DFT results

With PBE, we obtain for MgZrO3 (space group R-3) a bulk modulus of 144 GPa.

With MEAM (force field), we obtain for MnCoFe5Ni (space group P4/mmm) a bulk modulus of 174 GPa.

Calculations on ordered CeSi0.5Ge0.5 (space group Pmn2_1) with MACE-MPA-0 (machine-learned potential) yield a bulk modulus of 62 GPa.

With PET-OMat-S (machine-learned potential), we obtain for Hg2As3I (space group C2/c) a bulk modulus of 30 GPa.

Calculations on ordered In0.5Ga0.5Te (space group P-6m2) with r2SCAN+D3(BJ) yield a bulk modulus of 22 GPa.

Calculations on W3GeSi5 (space group Fmm2) with MACE-MPA-0 (machine-learned potential) yield a bulk modulus of 288 GPa.

Calculations on Al3Ag (space group Pm-3m) with MACE-MPA-0 (machine-learned potential) yield a bulk modulus of 78 GPa.

Calculations on Ta8Co3Ni (space group P422) with EAM (force field) yield a bulk modulus of 162 GPa.

Calculations on Na4Zn4AsPSb2 (space group I4mm) with SevenNet-l3i5 (machine-learned potential) yield a bulk modulus of 32 GPa.

Calculations on Cd4Se3S (space group Pm-3m) with PBE yield a bulk modulus of 64 GPa.

With PBEsol, we obtain for Y2ScGaN4 (space group R3m) a bulk modulus of 186 GPa.

Calculations on Zn3CdCl6Br2 (space group P3m1) with PBE+D3(BJ) yield a bulk modulus of 23 GPa.

Calculations on PtNiGeSi (space group Pmn2_1) with MACE-MPA-0 (machine-learned potential) yield a bulk modulus of 150 GPa.

Calculations on Au (space group Fm-3m) with PET-MAD-S 1.6 (machine-learned potential) yield a bulk modulus of 118 GPa. Experiment gives it a bulk modulus of 173.2 GPa (fcc, 293 K).

With MACE-MPA-0+D3(BJ) (machine-learned potential), we obtain for ordered InSe0.75S0.25 (space group Cm) a bulk modulus of 29 GPa.

Calculations on V2CrTa3C6 (space group P-6) with PET-OMat-S (machine-learned potential) yield a bulk modulus of 267 GPa.